At the HSE06 (partly with r²SCAN force constants) + T-matrix and Boltzmann transport level, vanadium on the Al site in alpha-Al2O3 (1×10²⁰ cm⁻³ of defects in the +2 charge state, neglecting phonon-carrier scattering) (remark: the same calculation in r2SCAN missed its lab check on dopants that give free carriers; the defect's scattering is probably a little low) shows a defect contribution to the mean phonon scattering rate at 2 THz of 0.57 ns⁻¹, a defect contribution to the mean phonon scattering rate at 3 THz of 3.7 ns⁻¹, a defect contribution to the mean phonon scattering rate at 4 THz of 19 ns⁻¹, a defect contribution to the mean phonon scattering rate at 6 THz of 190 ns⁻¹, a defect contribution to the mean phonon scattering rate at 8 THz of 150 ns⁻¹ and a defect contribution to the mean phonon scattering rate at 12 THz of 140 ns⁻¹.
At the r²SCAN + T-matrix and Boltzmann transport level, As on the In site (As_In) in ZnInGaO4 (R3m) (ordered structure, neutral charge state, defect concentration 1×10²⁰ cm⁻³) (remark: this method missed its lab check; the real, disordered material conducts heat much less well) shows a defect contribution to the mean phonon scattering rate at 0.5 THz of 0.015 ns⁻¹.